When Li5Ni2Fe5O12 in C2 is calculated with PBE+U, the cell length a is 5.164 Å, the b is 8.872 Å, the cell parameter along the c axis is 9.813 Å and the lattice angle β of the conventional cell is 99.80 degrees. We ran DFT-LDA on PbHgS2 in R3m and found that its cell length a is 4.159 Å, its cell parameter along the c axis is 23.09 Å, its density is 6.797 g/cm³ and its mean nearest-neighbour (NN) spacing is 2.590 Å. We ran DFT (PBE) on B3Al2Sb5 in I-4m2 (+1% biaxial strain in the (001) plane) and found that its cell length a is 4.005 Å, its cell parameter along the c axis is 28.81 Å, its density is 4.995 g/cm³, its mean nearest-neighbour (NN) spacing is 2.421 Å, its shortest Al–neighbor distance in the first coordination shell is 2.630 Å and its longest center-to-vertex distance in the Al coordination polyhedron is 2.630 Å. When InCu3O2 in Cmme is calculated with r2SCAN meta-GGA, the cell length a is 5.882 Å, the b is 6.376 Å, the cell parameter along the c axis is 9.665 Å, the density is 6.184 g/cm³ and the mean nearest-neighbour (NN) spacing is 1.910 Å.